At the CCSD(T)//ωB97X-D3(BJ) level, gaseous BMe2(NHMe) (name: dimethyl(methylamino)borane) (remark: not checked against measurements) shows an IP_ad of 9.10 eV. According to PBE0-D3(BJ)//ωB97X-D3(BJ), gaseous RhCl2 (name: rhodium dichloride) (remark: not checked against measurements; a ground state's spin is unsure) has an IP_ad of 10.00 eV. According to ωB97M-V//ωB97X-D3(BJ), gaseous CoH(CO)2 (name: dicarbonylhydridocobalt) (remark: not checked against measurements) has an IP_ad of 7.42 eV. According to B2GP-PLYP-D3(BJ)//ωB97X-D3(BJ), gaseous GeClBr3 (name: tribromochlorogermane) (remark: not checked against measurements) has an IP_ad of 10.36 eV, a vertical electron affinity (VEA) of 1.12 eV, an adiabatic electron affinity Eea of 2.16 eV and an anion vertical detachment energy of 3.36 eV.